First-principles data

DFT-r2SCAN gives Mn6FeZnN2 (space group P4/mmm) (remark: the magnetic order is undecided) a magnetic moment per atom of 1.67 μB per atom.
DFT-r2SCAN gives SrMg₂O₃ (space group Cmc2₁) a magnetic moment per atom of 0.00 μB per atom.
DFT-r2SCAN predicts that Ag₄TeS₅ (space group I4/m) has a magnetic moment per atom of 0.00 μB per atom.
DFT-r2SCAN gives SrCo₂GeN (space group Cmcm) a magnetic moment per atom of 0.00 μB per atom.